First-principles data

Within r²SCAN+U+rVV10, RbMoBr6 [C2/c] (remark: without LO-TO splitting) is found to have a highest-frequency Γ mode without LO–TO splitting of 253 cm^-1.
Within r²SCAN+U, orthorhombic CrMoO4 [Cmmm, orthorhombic] (remark: has imaginary modes; without LO-TO splitting) is found to have a highest-frequency Γ mode without LO–TO splitting of 778 cm^-1.